a-HfO2 with a surface OH coverage of 6.7 per nm², trimethylgallium adsorbed on a full inhibitor layer of butanethiol (bound by BuSH + OH* → C4H9S* + H2O; 3.3 per nm²), 1.19 nm² supercell, gas pressure 10 Pa
functional: transition-state theory on rev-vdW-DF2//r2SCAN+rVV10
remark: not checked against measurements; one patch of a glass that a learned potential made; with estimated vibrations
log10 of the equilibrium site occupancy (fraction of sites) by the intact molecule at 250 °C, neglecting reactions: -7.8